DFT results

Pt6Cu5Sb, (001)-oriented film, ca. 12 Å thick, in the ordered crystal's own setting, outermost Cu sites occupied by Ni
functional: HSE06 hybrid DFT
D(E) averaged from about 0.2 eV below to about 0.2 eV above EF: 0.315 states/eV per atom
electron spin polarization in an energy window around EF: 1.66 %
largest on-site spin moment: 1.462 Bohr magnetons

monoclinic Mo6MnFeAl4C4 [#8]
functional: BEEF-vdW
computed band gap: 0.00 eV

triclinic Ni6Fe4CoPt [#1]
functional: MACE-MPA-0 (machine-learned potential)
ΔEf: -0.05 eV atom⁻¹

trigonal Sc3Rh2 [#164]
functional: PET-OMat-S (machine-learned potential)
ΔEf: -0.75 eV atom⁻¹